Calculated properties

Within DFT-r2SCAN, LiMnCr2O6 [R3, no. 146] is found to have a theoretical density of 4.73 g cm⁻³, an energy relative to competing phases of 64 meV atom⁻¹ and an E_coh per atom of 5.09 eV/atom.

Within DFT-HSE06, octalithium silicate (Li8SiO6) [P63cm, no. 185] is found to have a calculated direct band gap of 6.46 eV.

Within r2SCAN+rVV10, NaIn(TeO3)2 [Pbca] is found to have a formation energy of -1.51 eV/atom.

Within DFT-r2SCAN, SrPd2Hg [Fm-3m, no. 225] is found to have a theoretical density of 10.06 g cm⁻³, an energy relative to competing phases of 138 meV atom⁻¹, an E_coh per atom of 3.03 eV/atom and a total DOS at the Fermi energy of 0.44 per eV per atom.

ThFe8Be4 [I4/mmm] was studied in DFT-r2SCAN, where its cell volume per atom equals 11.9 Å^3/atom.

Within r2SCAN+rVV10, RbAuHfTe3 [P-1, no. 2] is found to have a bulk modulus B of 28 GPa.

Within DFT-r2SCAN, CrSiP2N6 [Cm, no. 8] is found to have a bulk modulus B of 261 GPa.

BaPdS2 [Cmcm, no. 63] was studied in DFT-HSE06, where its calculated band gap equals 1.16 eV.

FeCrVO7 [P-1, no. 2] was studied in r2SCAN+U, where its Li intercalation capacity equals 97 mAh/g and its average Li intercalation voltage equals 3.29 V.

Within DFT-r2SCAN, V2CoB2 [P4/mbm] is found to have a net magnetization of 0.48 μB per atom.

lithium hexafluorophosphate (LiPF6) [P312, no. 149] was studied in DFT-r2SCAN, where its cell volume per atom equals 10.2 Å^3/atom.

Na2AgBr3 [P4/nmm, no. 129] was studied in optB86b-vdW, where its theoretical density equals 4.03 g cm⁻³ and its energy relative to competing phases equals 42 meV atom⁻¹.

RbCaBi [P4/nmm, no. 129] was studied in r2SCAN+rVV10, where its net magnetization equals 0.00 μB per atom.

MnRhSn [P4/nmm, no. 129] was studied in DFT-r2SCAN, where its maximum local magnetic moment equals 4.06 μ_B, its Js equals 0.92 T, its absolute DOS spin polarization at EF equals 8 % and its energetic preference for ferromagnetism over the lowest-lying alternative ordering equals 20 meV per magnetic atom.

NiAuF4 [P2/m, no. 10] was studied in r2SCAN+U, where its theoretical density equals 6.91 g cm⁻³ and its energy relative to competing phases equals 151 meV atom⁻¹.

Within DFT-PBEsol, BaGa2SnSe6 [P1, no. 1] is found to have a net magnetization of 0.00 μB per atom.